Computed values

| Formula | Symmetry | Functional | Result |
|---|---|---|---|
| ScMgRhIn3 | Pmma | DFT-r2SCAN | absorption cross section per unit volume of a small sphere in water from 400 to 700 nm 13 μm²/μm³; absorption cross section per unit volume of a small sphere in water from 700 to 1350 nm 3.6 μm²/μm³ |
| YLi5S4 | Immm, #71 | DFT-r2SCAN | electron DOS effective mass 1.7 mₑ; N_c at 300 K 5.4e+19 per cm³; splitting between the lowest and second-lowest conduction bands 1.26 eV; m_h 0.62 mₑ; density of states effective mass of holes 1.7 mₑ; effective density of states at the valence band edge at 300 K 5.6e+19 per cm³ |
| ScCdAgBr6 | P-31c, #163 | r2SCAN+rVV10 | E_form -1.28 eV atom⁻¹ |
| Cs2CeB2O6 | R-3m, #166 | DFT-r2SCAN | atomic volume 16.8 Å³/atom |
| LuKRb2Br6 | Fm-3m, #225 | r2SCAN+rVV10 | computed E_gap 4.65 eV |
| BaMg2P2O8 | R-3, #148 | DFT-r2SCAN | band-gap shift per unit pressure 74.3 meV/GPa; computed derivative of the band gap with respect to ln V -4.86 eV; computed direct-gap volume deformation potential a_V -4.86 eV; bulk modulus (K) 65.4 GPa |
| Zr2Sc | Cmcm, #63 | DFT-r2SCAN | partial DOS of Sc 3d states at E_F per eV and Sc atom 0.90; partial DOS of Zr 4d states at E_F per eV and Zr atom 0.87 |
| RbCs2PO4 | Imm2, #44 | r2SCAN shifted to the HSE06 gap | refractive index in the long-wavelength limit 1.62; optical permittivity ε_opt 2.62; n at 589 nm 1.63; long-wavelength refractive-index anisotropy 0.012; Δn at 589 nm 0.014; Abbe number V_d 57 |
| Tl5Gd3 | Cmcm, #63 | DFT-r2SCAN | maximum sphere-projected spin moment 7.25 μ_B; min E(other magnetic orders) − min E(altermagnetic orders) -9.1 meV per magnetic atom |
| Na2HfP2O8 | P-3, #147 | r2SCAN shifted to the HSE06 gap | refractive index in the long-wavelength limit 1.60; optical permittivity ε_opt 2.55; n at 589 nm 1.61; long-wavelength refractive-index anisotropy 0.007; Δn at 589 nm 0.007; Abbe number V_d 59 |
| Ga2ScAcO6 | R-3, #148 | r2SCAN shifted to the HSE06 gap | refractive index in the long-wavelength limit 1.87; optical permittivity ε_opt 3.49; n at 589 nm 1.90; long-wavelength refractive-index anisotropy 0.010; Δn at 589 nm 0.011; Abbe number V_d 42 |
| MoScO4Br | C2/m, #12 | DFT-HSE06 | computed E_gap 3.46 eV |